| Crystal | Space group | Case | Theory | Energy relative to the unstrained cell [meV/atom] | Mean in-plane stress, positive in tension [GPa] |
|---|---|---|---|---|---|
| KMnVF6 | P312 | -1% biaxial strain parallel to (0001) | CHGNet 0.3.0 (machine-learned potential) | 0.502 | -0.478 |